Calculated properties

Calculations on the point defect Cl_O in cubic yttrium oxide (Ia-3, No. 206) (charge -1, spin 1, about C1 symmetry, nucleus: Y with 6 O at 2.27 to 2.33 Å, 3.62 Å from the atom with the most spin) with r2SCAN on HSE06 geometries (remark: hardly checked against measurements for such a metal; the orbital term is left out, and may be large; the isotropic part lacks core polarization) yield an isotropic ⁸⁹Y hyperfine coupling a of -10.6 MHz and an axial ⁸⁹Y hyperfine coupling b (A∥ = a + 2b) of -0.70 MHz.